{"compound": "(010) AgGe₂Sr₂ surface", "space_group": "C2/m", "system": "9.3 Å thick layer", "method": "r2SCAN+D3(BJ)", "DOS near EF (about ±0.2 eV) [states/eV per atom]": 0.506}
{"compound": "(101) BaCo₂N₂ surface", "space_group": "I4/mcm", "system": "5.0 Å thick layer", "method": "r2SCAN", "remark": "doubtful", "DOS near EF (about ±0.2 eV) [states/eV per atom]": 0.680}
{"compound": "Y2BiTe", "space_group": "R-3m", "method": "PBEsol", "DOS near EF (about ±0.2 eV) [states/eV per atom]": 0.423, "mean Fermi velocity ⟨vF⟩ [10⁵ m/s]": 6.286, "isotropic shear modulus μ (Hill approximation) [GPa]": 33.27, "Young's modulus (Voigt–Reuss–Hill average) [GPa]": 84.96, "C11 [GPa]": 106.3, "C12 [GPa]": 33.44}
{"compound": "CaNi2In2", "space_group": "C2/m", "system": "(010) surface, 9.9 Å film", "method": "HSE06", "remark": "doubtful", "DOS near EF (about ±0.2 eV) [states/eV per atom]": 0.476}
{"compound": "(110) Mg₃Pd₄Ta surface", "space_group": "P4/mmm", "system": "10.3 Å thick layer", "method": "HSE06", "remark": "doubtful", "DOS near EF (about ±0.2 eV) [states/eV per atom]": 0.375}
{"compound": "(110) GaMoTa₂ surface", "space_group": "P4/mmm", "system": "9.4 Å thick layer", "method": "rMS-RPBEl", "DOS near EF (about ±0.2 eV) [states/eV per atom]": 0.730}
{"compound": "(010) InLa₂ surface", "space_group": "Pnma", "system": "8.3 Å thick layer", "method": "r2SCAN", "DOS near EF (about ±0.2 eV) [states/eV per atom]": 1.379}
{"compound": "(010) CrMo₄W₄ surface", "space_group": "Fmmm", "system": "4.7 Å thick layer", "method": "HSE06", "DOS near EF (about ±0.2 eV) [states/eV per atom]": 0.619}
{"compound": "InNb₂Ti₂", "system": "thin (010)-oriented layer, ca. 11 Å thick, in the ordered crystal's own setting", "method": "HSE06", "DOS near EF (about ±0.2 eV) [states/eV per atom]": 0.848}
{"compound": "AgIn", "space_group": "P2₁/m", "method": "LDA", "DOS near EF (about ±0.2 eV) [states/eV per atom]": 0.297, "mean Fermi velocity ⟨vF⟩ [10⁵ m/s]": 10.88}
{"compound": "(110) In₄Sc₅Zr surface", "space_group": "P4/mmm", "system": "4.6 Å thick layer", "method": "vdW-DF3-opt1", "DOS near EF (about ±0.2 eV) [states/eV per atom]": 1.274}
{"compound": "(010) Al₂HfIr surface", "space_group": "Cmcm", "system": "19.1 Å thick layer", "method": "rMS-RPBEl", "DOS near EF (about ±0.2 eV) [states/eV per atom]": 0.339}
{"compound": "AlNTi", "space_group": "I-4m2", "method": "PBEsol", "DOS near EF (about ±0.2 eV) [states/eV per atom]": 0.669, "C11 [GPa]": 191.9, "C12 [GPa]": 191.9, "C13 [GPa]": 129.3, "C33 [GPa]": 247.5, "C44 [GPa]": 16.75}
{"compound": "BaSnCuSe3", "space_group": "P21/m", "system": "(001) surface, 8.6 Å film", "method": "v2-sregTM", "DOS near EF (about ±0.2 eV) [states/eV per atom]": 0.601}
{"compound": "(010) BiSb₃Te₆ surface", "space_group": "Imm2", "system": "12.6 Å thick layer", "method": "r2SCAN", "DOS near EF (about ±0.2 eV) [states/eV per atom]": 0.133}
{"compound": "(110) MoNi₂Zn surface", "space_group": "P4/mmm", "system": "11.1 Å thick layer", "method": "PBEsol", "DOS near EF (about ±0.2 eV) [states/eV per atom]": 0.728}